Simulation summary

compound, space group, functional, remark, direction-averaged hole mass m_h (harmonic mean) [m0], VRH shear modulus G [GPa], Young's modulus (Voigt–Reuss–Hill average) [GPa], stiffness matrix element C11 [GPa], stiffness matrix element C12 [GPa], stiffness matrix element C13 [GPa]
MnNiSe2O8, P-3m1, HSE12s, not the ground state, 1.667, 35.57, 94.87, 188.3, 91.38, 57.27